First-principles data

a polycrystalline fluorite CoSi2 interconnect line with a 1 nm nonconducting liner (trench depth = 2 × width, 295 K, diffuse wall scattering, grains as long as the line is wide) was studied in r²SCAN + a Boltzmann-Landauer line model (remark: not checked against measurements; some of the line model's inputs missed their lab checks; the comparison may favor copper; the grain boundaries' resistance may not be converged; a grain boundary is taken without spin, though a magnetic state lies lower; the grain boundaries' resistance may depend on the cell), where its ratio of line resistance to that of Cu with a 1 nm liner, 10 nm trench equals 4.79, its ratio of line resistance to that of Cu with a 1 nm liner, 20 nm trench equals 4.80 and its ratio of line resistance to that of Cu with a 1 nm liner, 50 nm trench equals 4.98. Within r²SCAN + a Boltzmann-Landauer line model, a polycrystalline θ-CuAl2 interconnect line with a 1 nm nonconducting liner (trench depth = 2 × width, 295 K, diffuse wall scattering, grains as long as the line is wide) (remark: not checked against measurements; some of the line model's inputs missed their lab checks; the comparison may favor copper; the grain boundaries' resistance may not be converged) is found to have a ratio of line resistance to that of Cu with a 1 nm liner, 10 nm trench of 2.46, a ratio of line resistance to that of Cu with a 1 nm liner, 20 nm trench of 2.57 and a ratio of line resistance to that of Cu with a 1 nm liner, 50 nm trench of 2.82.